| crystal | space group | case | functional | result |
|---|---|---|---|---|
| Zr6IrBiSb | No. 189 | - | DFT-r2SCAN | crystal density 8.868 g/cm^3; mean nearest-neighbour distance 2.871 Å; cell length a 7.924 Å; c-axis length 7.371 Å |
| Ga3Al3N5P | Pmm2 | -1.5% uniaxial strain along [010] | DFT-r2SCAN | V/N 12.1 Å³/atom |
| TaSe5 | Cmcm | +0.5% biaxial strain in the (100) plane | rVV10 | V/N 25.9 Å³/atom |
| Sc2ZrPd | No. 123 | (001) biaxial strain, ε = -0.5% | TASK | average Fermi velocity 3.295 10⁵ m/s |
| Ti2ZrMoSe8 | No. 12 | - | r2SCAN+rVV10 | minimum distance from Se to its nearest neighbors 2.541 Å; longest Se–neighbour distance in the first coordination sphere 2.660 Å |
| chromium(III) oxychloride (CrOCl) | - | two-dimensional (2D) nanosheet, ΔL/L0 = +1% along the in-plane direction orthogonal to a shortest lattice vector, other dimensions clamped | PET-OMat-S (machine-learned potential) | ΔE vs. the undeformed cell 1.100 meV per atom; uniaxial membrane stress (negative in compression) 1.604 N/m |
| sulfuryl chloride (SO2Cl2) | No. 43 | under 2 GPa | HSE06+D3 | longest O–neighbour distance in the first coordination sphere 1.407 Å; ΔV/V0 -14.10 % |
| Ba3SrTaNbO9 | No. 156 | (0001) biaxial strain, ε = +2% | DFT-PBEsol | V/N 15.6 Å³/atom |
| CrGa | No. 129 | - | MACE-MPA-0 (machine-learned potential) | elastic stiffness c44 65.21 GPa; Voigt-Reuss-Hill Poisson ratio ν_VRH 0.280; polycrystalline longitudinal sound velocity 4.681 km s⁻¹; polycrystalline shear wave velocity 2.588 km s⁻¹; Debye temperature (elastic) 357.9 K |
| Mo6Al7 | R-3m | +1% uniaxial strain along [0001] | DFT-PBEsol | V/N 14.7 Å³/atom |
| UFe3B2 | No. 191 | +4.5% equibiaxial strain in (0001), other strain components zero | CHGNet 0.3.0 (machine-learned potential) | ΔE vs. the undeformed cell 55.34 meV per atom; mean in-plane normal stress in the tension-positive convention 15.94 GPa |
| Si7C | Pm | on the lattice of Ge7C | DFT-r2SCAN | density of states within about 0.2 eV of the Fermi energy 0.045 states/eV per atom |
| Co4Pd5In | No. 123 | - | DFT-r2SCAN | softest optical mode frequency at q = 0 (negative if unstable) 53.07 cm⁻¹ |
| Chevrel-phase Mo3S4 | - | -1.5% uniaxial strain parallel to [1-100] | BEEF-vdW | ΔE vs. the undeformed cell 1.049 meV per atom; σ_uniaxial (tensile > 0) -1.014 GPa |
| NiAl2Cu3 | No. 47 | - | DFT-PBEsol | B0 159 GPa |
| Ba2Pd2SeS3 | Pm | - | DFT-HSE06 | calculated bandgap energy 1.48 eV |